Task: estimate the DFT-LDA result for AlInAsSb [Pmm2] (remark: doubtful: it includes the strain energy of another functional's geometry).
Answer: ΔHf -0.17 eV atom⁻¹

Q: What does BLYP give for BaMgMoWO8 [I-4]?
A: The ΔHf is -2.56 eV atom⁻¹.

Task: estimate the PET-OMat-S+D3(BJ) (machine-learned potential) result for tritin tetranitride (Sn3N4) [I-43d].
Answer: ΔHf 0.14 eV atom⁻¹

Task: estimate the DFT-LDA result for Hg3MgSe2Te2 [P3m1] (remark: doubtful: it includes the strain energy of another functional's geometry).
Answer: ΔHf -0.36 eV atom⁻¹

Task: estimate the PBE+D3(BJ) result for bismuth sulphide (Bi2S3) [C2/m].
Answer: ΔHf -0.43 eV atom⁻¹
In experiments on Bi2S3 (bismuthinite, Pnma), the formation enthalpy is -143.1 kJ/mol.

Task: estimate the DFT (PBEsol) result for Sn4PbS2Te3 [I4mm].
Answer: ΔHf -0.32 eV atom⁻¹

Q: What does r²SCAN+rVV10 give for VWP2I2 [P-6m2] (remark: doubtful: it includes the strain energy of another functional's geometry)?
A: The ΔHf is 0.20 eV atom⁻¹.

Q: What does vdW-DF-cx give for magnesium silicon arsenide (MgSiAs2) [Pna21]?
A: The ΔHf is -0.29 eV atom⁻¹.

Q: What does RPBE give for Mo2WZrSi4 [Pmm2] (remark: doubtful: it includes the strain energy of another functional's geometry)?
A: The ΔHf is -0.19 eV atom⁻¹.

Task: estimate the SevenNet-0 (machine-learned potential) result for VK2CS [P-6m2].
Answer: ΔHf 0.31 eV atom⁻¹

Task: estimate the DFT (PBE) result for TaNbWC3 [Imm2].
Answer: ΔHf -0.36 eV atom⁻¹

Q: What does r2SCAN meta-GGA give for Pb2Ge2SeTe3 [Pmmm]?
A: The ΔHf is -0.22 eV atom⁻¹.

Q: What does r2SCAN meta-GGA give for ordered Ta0.6Nb0.4C [C2/m]?
A: The ΔHf is -0.72 eV atom⁻¹.

Task: estimate the r2SCAN meta-GGA result for CuPt-ordered InAlP2 [R3m] (remark: doubtful: it includes the strain energy of another functional's geometry).
Answer: ΔHf -0.53 eV atom⁻¹

Task: estimate the DFT (PBEsol) result for lanthanum lutetium oxide (LaLuO3) [R-3c].
Answer: ΔHf -3.64 eV atom⁻¹

Task: estimate the rVV10 result for Ge2Au2Te5 [P-3m1].
Answer: ΔHf -0.04 eV atom⁻¹